{"compound": "zinc-blende AlAs", "system": "Si–Si complex (Si(Al)–Si(Al)), energetically preferred configuration in each charge state", "method": "DD-r2SCAN", "remark": "not checked against measurements", "algebraically smallest eigenvalue of P_ij, the elastic dipole tensor, in the 0 charge state (positive if the crystal expands) [eV]": -4.9, "intermediate eigenvalue of the elastic dipole tensor in charge state 0 (positive for lattice expansion) [eV]": -4.8, "highest principal component of the elastic dipole tensor, P_max (charge state 0, positive for expansion of the host) [eV]": 1.9}
{"compound": "substitutional Gd_Hf defect at the (110) 180° domain wall of Pca2_1 HfO2", "system": "tetragonal sense reversed at the wall, polar layers in step, q = -1, defect at (0, 0, 0) of the non-polar parent cell, 73 Å²/defect of wall, moving wall with O passing the cation plane", "method": "PBEsol on r2SCAN+rVV10 geometries", "remark": "not checked against measurements; depends on the cell's width; uncorrected for its images' field, which can attract the wall", "E_a for domain-wall motion past the defect (overall, easy direction) [eV]": 0.342, "overall energy barrier for the domain wall to pass the defect, harder direction [eV]": 0.393}
{"compound": "Cu", "space_group": "Fm-3m, #225", "system": "ordered alloy with Cr substituting for 1 of 16 Cu atoms, charge-neutral Cu15Cr supercell (Im-3m) under uniaxial tensile stress along [110]", "method": "r²SCAN", "Cauchy stress at 1% tensile strain [GPa]": 1.41, "Cauchy stress at 2.5% tensile strain [GPa]": 3.08, "Cauchy stress at 5% tensile strain [GPa]": 4.71, "Cauchy stress at 6.2% tensile strain [GPa]": 5.02, "Cauchy stress at 7.5% tensile strain [GPa]": 5.07, "Cauchy stress at 8.1% tensile strain [GPa]": 5.03}
{"compound": "gas-phase conversion of Al(C2H5)2F to Al(C2H5)F2 via protonolysis by HF with release of C2H6", "method": "PW6B95-D3(BJ)//ωB97X-D3(BJ)", "enthalpy change from reactants to products at 298 K [kJ/mol]": -197.4}
{"compound": "gaseous Mo(acac)", "system": "name: (acetylacetonato)molybdenum", "method": "binary-encounter-Bethe (BEB) theory on G0W0 levels//ωB97X-D3(BJ)", "remark": "not checked against measurements; a ground state's spin is unsure", "maximum total electron-impact ionization cross section [Å²]": 22.9, "electron ionization (EI) cross-section peak energy [eV]": 74}
{"compound": "pristine (001) facet of m-HfO2", "system": "C atom (bonded to O, and to O and Hf of the surface) of intact adsorbed CO, adsorbed at an areal density of 0.95/nm²", "method": "HSE06 ΔSCF on r2SCAN+rVV10 geometries", "remark": "its lab check passed, but had no case like this; the surface is metastable, as it has a lower form; a bond of the surface opens; less sure, as electrons probably drifted into a level that the hole pulls down", "C 1s core-level binding energy (CLBE, from the surface's pre-adsorption vacuum level, aligned to one measured peak) [eV]": 293.49}
{"compound": "amorphous-phase Ga2O3", "system": "one Kr atom, min.-energy site, 1 cell, d(center–nearest atom) = 2.38 Å in pristine glass, min. contact d(Kr···O) = 2.68 Å", "method": "r2SCAN+rVV10", "remark": "not checked against measurements; a learned potential made the glass", "binding energy of the dissolved species in the host (free gas as zero, negative if bound) [eV]": 1.20, "zero-point energy correction to the solution energy [eV]": 0.03}
{"compound": "tetragonal MoSi2", "space_group": "I4/mmm, #139", "system": "V_Mo–S complex", "method": "PBEsol on rescaled r2SCAN geometries", "remark": "not checked against measurements", "log10 of the vacancy concentration per host atom required to trap 50% of the S at 100 °C": -65.1, "log10 of the vacancy concentration per host atom required to trap 50% of the S at 400 °C": -36.3, "log10 of the vacancy concentration per host atom required to trap 50% of the S at 800 °C": -23.0}
{"compound": "α-cristobalite SiO2(101) with 4.9 single silanols per nm²", "system": "reaction O-B(OiPr)2* + H2O → O-B(OH)(OiPr)* + iPrOH (co-reactant's ligand exchange; following O-H* + B(OiPr)3 → O-B(OiPr)2* + iPrOH; the grafted B is bonded to one O of the surface), 1.63 nm² cell", "method": "r2SCAN+rVV10", "position of the slab's highest filled level on the vacuum scale following the reaction and release of any volatile product [eV]": -7.53, "slab LUMO energy relative to vacuum after the reaction step (any gaseous product removed) [eV]": -1.60, "shift in the cell's dipole toward the vacuum after the step and purge of any gaseous product, referenced to the pre-step surface [e Å]": -0.31}
{"compound": "cuprite (Cu2O)", "system": "Cl–H complex (Cl(O)–H(i)), charge 0, C1 symmetry, local vibrational mode: the 2nd highest of 3", "method": "r²SCAN", "remark": "the structure may be metastable in r2SCAN; may depend on the cell's size and k-points", "harmonic frequency shift on replacing the defect's hydrogen with deuterium [cm^-1]": -396.7, "ν(H)/ν(D) (harmonic, H → D at the defect)": 1.404}
{"compound": "tetragonal Al3Nb", "space_group": "I4/mmm, #139", "system": "vanadium diffusion by exchange with a vacancy, replacing aluminum, with an aluminum-site vacancy as its partner", "method": "optB86b-vdW on r2SCAN geometries", "remark": "the same calculation in r2SCAN missed its lab check; an upper bound", "activation energy of diffusion at a fixed vacancy concentration [eV]": 0.84}
{"compound": "diamond-cubic Ge", "space_group": "Fd-3m", "system": "In on Ge's site next to S on Ge's site, at the measured lattice, charge 0, spin 1/2, about C3v symmetry, nucleus: In with 3 Ge at 2.56 Å and 1 S at 2.65 Å, part of the defect, 4.03 Å from the atom with the most spin", "method": "PBEsol on HSE06 geometries", "remark": "the cell is far too small for this state; sensitive to the k-mesh", "net spin within the atom's Voronoi cell [electrons]": 0.008}
{"compound": "uncoated AlN(10-10) substrate", "system": "ordered monolayer of the alcohol C12H26O (R-OH → RO* + H*, R = dodecyl, H* on a surface anion), coverage 2.59 molecules nm⁻², 2 per surface cell", "method": "BEEF-vdW on rev-vdW-DF2 geometries", "remark": "this kind of calculation missed its lab check; such changes were mostly too negative", "work function change upon coating (vacuum level shift, no band bending) [eV]": -0.16}
{"compound": "[In(C2H3N3)2(OH)(H2O)3]²⁺ in aqueous solution", "system": "octahedral, singlet, ligand bound by 2 ring N, protonated at ring N ×2; ligand, in any protonation state: 1,2,4-triazole", "method": "B3LYP-D4/C-PCM with no outer waters", "bond length r(O-H) at the H bearing the most positive charge [Å]": 0.973, "ZPE [kJ/mol]": 553.1, "CN_In": 6}
{"compound": "F on O's site in amorphous In-Ga-Zn oxide (In:Ga:Zn = 10:1:1)", "system": "at an O site originally bonded to In at 2.09 Å, In at 2.15 Å, In at 2.26 Å, In at 2.42 Å", "method": "DD-PBE0", "remark": "a learned potential made the glass; not checked against measurements; one site in one model; one of its charges may have a lower form; the ion has left its site, so it's more like an interstitial near a neutral vacancy", "(+/-) thermodynamic transition level below the conduction band edge [eV]": -0.68}
{"compound": "antipolar orthorhombic (Pbca) Hf0.5Zr0.5O2 co-doped with 9.38 cat.% Sc and 9.38 cat.% P", "system": "zero pressure, one Hf13Zr13Sc3P3O64 SQS", "method": "HSE06 on r2SCAN+rVV10 geometries", "remark": "not checked against measurements", "relative energy with respect to the ferroelectric Pca2_1 phase [meV per formula unit]": 61.7}
{"compound": "MoCl5 on anatase TiO2(101) fluorinated to 5.2 nm⁻² terminal F plus 5.2 nm⁻² bridging F", "system": "molecular adsorption, coverage 0.86 nm⁻²", "method": "r2SCAN+rVV10", "remark": "not checked against measurements; the gap nearly closes, so it's sensitive to the cell and method", "adsorption energy, defined as E(adsorbate/surface) − E(surface) − E(free adsorbate) [eV]": -0.60}
{"compound": "germanium dangling bond with two Si back-bonds and one Ge back-bond near the SiO2/Si0.5Ge0.5(001) interface, Si0.5Ge0.5 relaxed", "system": "0.5 Å into the Si0.5Ge0.5 from interface 2, total charge 0, reaction: Ge• + HCl → Ge-Cl + H", "method": "RPBE", "remark": "one path at one site in one model; the released atom ends up bonded, not free; not checked against measurements", "energy of the reaction-path starting point relative to the neutral dangling bond and HCl at infinite separation [eV]": 1.39, "final-state energy on the reaction path, measured from the unreacted neutral dangling bond and isolated HCl [eV]": 0.66}
{"compound": "cubic ZrN", "space_group": "Fm-3m, #225", "system": "V_Zr–O complex", "method": "PBEsol on rescaled r2SCAN geometries", "remark": "not checked against measurements; a site further from the vacancy may bind it more", "log10 of the vacancy concentration per host atom required to trap 50% of the O at 100 °C": -3.3, "log10 of the vacancy concentration per host atom required to trap 50% of the O at 400 °C": -2.3, "log10 of the vacancy concentration per host atom required to trap 50% of the O at 800 °C": -1.9}
{"compound": "reaction NiCp(NO)(g) + 2 SiH3N(CH3)2(g) → NiSi2(s) + 3/5 CpH(g) + C2H2(g) + 3 HCN(g) + CO(g) + 36/5 H2(g)", "method": "optB88-vdW//rev-vdW-DF2", "remark": "this method missed its lab check, putting depositions too far uphill", "reaction energy without zero-point or thermal corrections [eV]": 6.54, "reaction free energy at 200 °C with each gas at 1 bar [eV]": -1.02, "reaction free energy at 300 °C with each gas at 1 bar [eV]": -2.31, "reaction free energy at 400 °C with each gas at 1 bar [eV]": -3.62}
{"compound": "A-type La2O3", "system": "Zr–O complex (Zr(La)–O(i)), charge 0, spin 1/2, about Cs symmetry, nucleus: La with 7 O at 2.33 to 2.91 Å, 5.29 Å from the atom with the most spin", "method": "PBEsol on HSE06 geometries", "remark": "this charge is never the stable one", "net spin within the atom's Voronoi cell [electrons]": 0.000}
{"compound": "reaction TiI* → Ti* + I* on Al-terminated γ-TiAl(110) precovered with 17.5 Al per nm²", "system": "supercell area of 1.37 nm²", "method": "r2SCAN+rVV10//rev-vdW-DF2", "remark": "the same calculation in rev-vdW-DF2 missed its lab check on clean surfaces' barriers; the slab's lower magnetic state isn't used", "E_TS − E_IS, with the adsorbed reactant as initial state [eV]": 1.10, "reverse reaction barrier with respect to separately adsorbed products [eV]": 0.44, "TS energy shift, covered minus clean surface, gas-referenced [eV]": 0.14}
{"compound": "pristine (110) facet of Nb", "system": "ordered monolayer of the thiol C6H6S (R-SH → RS* + ½ H2, R = phenyl), coverage 3.72 molecules nm⁻², 2 per surface cell", "method": "BEEF-vdW on rev-vdW-DF2 geometries", "remark": "this kind of calculation missed its lab check; such changes were mostly too negative; a ring has leant over, and binds through its carbons", "Φ_coated − Φ_uncoated [eV]": -1.45}
{"compound": "amorphous SiO2 with one OH group to six Si (modelled as Si36O75H6)", "system": "reaction Si-OH + HBr → Si-Br + H2O of one molecule with one Si-OH bond, at one 1.61 Å bond picked as typical, with the attacked Si bonded to 4 O, and the leaving O to 1 H and 1 Si at an angle of 121° to the bond", "method": "PBE0-D3(BJ) on r2SCAN+rVV10 geometries", "remark": "not checked against measurements; the glass is a bond-switching model; includes a lasting rearrangement of the glass", "pre-reactive complex energy relative to the separated reactants (free molecule and empty glass) [eV]": -0.44}